First-principles data

Calculations on ordered SnS0.2Te0.8 [R-3m] ((10-10) in-plane biaxial strain of +2%, no out-of-plane cell relaxation) with vdW-DF (remark: doubtful: so small a gap may close between the k-points) yield a calculated bandgap of 0.04 eV.